Computed values

Formula & Case & Functional & Minimum N-W distance [Å] & net Bader charge of the N solute atom [e] & Normal expansion relative to the clean grain boundary [Å] \\
\hline
N at the Σ3 CSL twist boundary on the (110) plane of bcc W & interstitial site, solute coverage 1.17 atoms/nm² & r2SCAN & 2.02 & -1.66 & 0.04 \\